r²SCAN gives a Va_Zn^× center in ZnCdMgO3 in P-4m2 (48-atom cell) a net spin moment of the cell of 2 μB and a largest spin moment on one atom of 0.430 μB.
GAM gives a N_O center (4-fold site) in Ni2SrAs2O8 in R-3 (1 in 32) a net spin moment of the cell of 17 μB and a largest spin moment on one atom of 1.553 μB.
PBEsol predicts that a Sb_Ca center in sodalite-type tetracalcium trialuminate (1 in 8) has a net spin moment of the cell of 1 μB and a largest spin moment on one atom of 0.217 μB.
HLE16 predicts that an As_Se center (site 3 of 7) in ordered In0.25Ga0.75Se0.875S0.125 in P3m1 (1 in 21) (remark: doubtful) has a net spin moment of the cell of 1 μB.
MS2 predicts that a Na_Si^× center in LiNaSiH6 in P312 (72-atom cell) (remark: doubtful: the moment doesn't fit the electron count, so bands are partly filled on this k-mesh) has a net spin moment of the cell of 0.523 μB and a largest spin moment on one atom of 0.026 μB.
r²SCAN predicts that a Sn_Sb center in ordered AlAs0.6Sb0.4 in Cm (1 in 6) (remark: doubtful: the moment doesn't fit the electron count, so bands are partly filled on this k-mesh) has a net spin moment of the cell of 0.667 μB and a largest spin moment on one atom of 0.099 μB.
PBEsol gives a Pb_Al center in Al2Sr3As4 in C2/c (1 in 8) (remark: doubtful) a net spin moment of the cell of 0.423 μB and a largest spin moment on one atom of 0.042 μB.
PBEsol predicts that a Eu_Ga center in α-gallium(III) nitride (1 in 18) has a net spin moment of the cell of 6 μB and a largest spin moment on one atom of 6.028 μB.
TM predicts that a Bi_Cd center in stannite-type CdCu2SiTe4 (1 in 4) (remark: doubtful) has a net spin moment of the cell of 0.251 μB and a largest spin moment on one atom of 0.058 μB.
PBEsol predicts that a Fe_B center in CuBS2 in I-42d (1 in 8) (remark: doubtful: the moment doesn't fit the electron count, so bands are partly filled on this k-mesh) has a net spin moment of the cell of 4.12 μB and a largest spin moment on one atom of 2.837 μB.
PBEsol gives H substituting for O (4-fold site) in RbCrS2O8 in P-3 (1 in 24) a net spin moment of the cell of 10 μB and a largest spin moment on one atom of 2.751 μB.
PBEsol gives a Cd_Ga center (4-fold site) in Ga2Ca2O5 in Ima2 (12.5% Cd) (remark: doubtful) a net spin moment of the cell of 0.333 μB and a largest spin moment on one atom of 0.081 μB.